Co11 Pb5 (No. 221) | HSE06 | density of states within about 0.4 eV of the Fermi level 0.524 states/eV per atom | spin polarisation near the Fermi level -60.96 % | largest spin moment on one atom 1.992 μB
Al2 Ru5 Ta2 Ti1 (No. 123), (110) face, film thickness 8.7 Å | PBEsol | density of states within about 0.2 eV of the Fermi level 0.706 states/eV per atom